DFT results

Crystal; Symmetry; Case; Functional; Result
LaCoSb; I41md; -; r2SCAN+rVV10; density of states within about 0.2 eV of the Fermi level 1.065 states/eV per atom
Sr3Zn; P4/mmm; +2% biaxial strain in the (001) plane; AM05; "density of states within about 0.2 eV of the Fermi level 0.996 states/eV per atom; mean Fermi velocity 3.278 10⁵ m/s"